Simulation summary

Within HSE06 on r2SCAN geometries, a Ga atom (bonded to 5 O; 4.00 Å from the defect) at an O vacancy (charge 0; the missing O was bonded to 1 In and 2 Ga; nearest metals In at 1.3 Å, Ga at 1.6 Å, In at 3.5 Å, Ga at 3.5 Å and Ga at 3.5 Å) in amorphous indium-gallium oxide (1:1 In:Ga) (remark: such values missed their lab check; a learned potential made the glass; includes a lasting rearrangement of the glass) is found to have a ⁷¹Ga NMR quadrupolar coupling parameter C_Q of -15.5 MHz.